{"compound": "ordered Rb0.5K0.5ZnF3", "space_group": "#225", "method": "DFT-HSE06", "remark": "doubtful: it includes the strain energy of another functional's geometry", "energy of mixing from KZnF3 and RbZnF3 in the Pm-3m structure [meV/atom]": 1.376}